First-principles data

Q: What does r2SCAN give for RuWB<sub>4</sub> (space group P-6m2)?
A: The formation energy from the elements is -0.31 eV/atom.

Task: estimate the r2SCAN result for MoNb<sub>6</sub> (space group C2/m).
Answer: unit-cell parameter a 10.38 Å, lattice constant b 3.272 Å, length of lattice vector c 7.340 Å, density 8.793 g/cc, average nearest-neighbor distance ⟨d<sub>NN</sub>⟩ 2.795 Å and conventional-cell β 98.24 degrees

Q: What does MS0 give for Sn<sub>3</sub>AgPd<sub>12</sub> (space group P4/mmm)?
A: The N(E) within ~0.4 eV of E<sub>F</sub> is 0.703 states/eV per atom.

Task: estimate the r2SCAN result for the (001) facet of NiZrGe (space group P4/nmm) (12.8 Å thick film).
Answer: surface energy 1.51 J/m2

Q: What does r2SCAN give for the (10-10) facet of AlCuLu (space group P-62m) (18.1 Å thick film)?
A: The surface energy is 1.74 J/m2.

Task: estimate the r2SCAN+SOC result for a neutral In-on-Pd antisite in ZrPdIn2 (space group P4/mmm) (32-atom cell, from the pure elements).
Answer: defect formation enthalpy ΔH<sub>f</sub> 2.17 eV

Q: What does HSE06 give for the (001) surface of CsBH4 (space group F-43m) (3.6 Å film)?
A: The E<sub>vac</sub> − E<sub>CBM</sub> is 0.86 eV.

Q: What does r2SCAN+SOC give for a substitutional Ca impurity at the La site (14-fold site) in Pb<sub>3</sub>AgLa<sub>5</sub> (space group P6<sub>3</sub>/mcm) (1 out of 20) (remark: doubtful: it includes the strain energy of another functional's geometry)?
A: The substitution energy is -0.03 eV.